* Mg2 Rb2 Sn1 Te4 in C2/m, #12: MS1 heat of formation -0.88 eV atom⁻¹
* Hg2 Mg1 Te3 in I4̄m2, #119: PBEsol+D3(BJ) (remark: doubtful: it includes the strain energy of another functional's geometry) heat of formation -0.25 eV atom⁻¹
* Bi1 Ga1 Ge1 in R3̄m, #166: HSE06 heat of formation 0.09 eV atom⁻¹
* Ag1 Ga2 La1 Zn1 in I4̄m2, #119: HSE06 heat of formation -0.53 eV atom⁻¹
* Sn3S2Se4 in Cm: r2SCAN (remark: doubtful: it includes the strain energy of another functional's geometry) heat of formation -0.45 eV atom⁻¹
* Al5 As4 Sb1 in R3m, #160: vdW-DF-cx (remark: doubtful: it includes the strain energy of another functional's geometry) heat of formation -0.36 eV atom⁻¹
* In3 Ni3 Rh3 Sc1 Y2 in Imm2, #44: SevenNet-l3i5 (machine-learned potential) heat of formation -0.59 eV atom⁻¹
* Ga1 Ge1 Ni2 Sr2 in P4mm, #99: r²SCAN-L heat of formation -0.42 eV atom⁻¹